| crystal | space group | method | result |
|---|---|---|---|
| (111)-oriented Li2RhPb surface | No. 216 | r²SCAN+rVV10 | surface energy σ 0.93 J/m² |
| Ra2LaTaO6 | C2/m | DFT-r2SCAN | formation enthalpy -3.32 eV/atom |
| Rh2(acetylenedicarboxylate)(acetylenedicarboxylate)(pyrazine) | - | PBE-D4 | host–guest binding energy for CF4 21.3 kJ/mol; host–guest binding energy for NF3 16.9 kJ/mol; host–guest binding energy for CHF3 29.2 kJ/mol; largest free sphere diameter 5.7 Å |
| YMoC | No. 12 | DFT-r2SCAN | volume 17.2 Å3/atom |